According to r²SCAN, MnGa (space group I4₁/amd) has a V/N of 14 A^3/atom.
At the r²SCAN level, RbK3Mo2O8 (space group P-3m1) shows a V/N of 20 A^3/atom.
At the r2SCAN+rVV10 level, CsAgYBr5 (space group C2/c) shows a V/N of 36 A^3/atom.
At the r2SCAN+rVV10 level, BaAu2F12 (space group P1) shows a V/N of 15 A^3/atom.
According to r²SCAN, Ta₅Nb₆Rh (space group Cmmm) has a V/N of 18 A^3/atom.
According to r2SCAN+rVV10, Y₅Te₇ (space group C2/m) has a V/N of 32 A^3/atom.
At the r²SCAN level, Ca₃MgGa₃ (space group Cmcm) shows a V/N of 26 A^3/atom.
At the r²SCAN level, La₆Ru₂N (space group P2₁/c) shows a V/N of 27 A^3/atom.